When NbVPt4 in Pmmm is calculated with r²SCAN, the calculated band gap with spin-orbit coupling is 0.00 eV.

When Ta₁₆Cu₉O₄₈ in No. 69 is calculated with r²SCAN+U, the calculated band gap with spin-orbit coupling is 0.00 eV.